Computed values

Compound; Case; Functional; Remark; Ru–vacancy exchange barrier for a neighbouring Ru atom [eV]
a vacancy of Ru in amorphous Ru50Ta50; mean over sites; RPBE on r2SCAN geometries; "not checked against measurements; a learned potential made the glass; only 2 sites gave a value; sites were chosen for an easy hop of the host's atom"; 0.61